Simulation summary

compound	space group	system	functional	surface energy [J/m^2]
SbGaS$_{2}$Te	#9	(010) facet, slab thickness = 18.6 Å	GGA-PBEsol	0.1